Computed values

ZrRe2 in P63/mmc, neutral Re vacancy (site 2 of 2), 36-atom cell, Zr-rich; PBE; energy of formation 2.57 eV
GeSi2N4 in I-42d, tetragonal, neutral interstitial H atom (H_i), 28-atom simulation cell, with respect to the elemental phases; MACE-MPA-0 (machine-learned potential); energy of formation 0.24 eV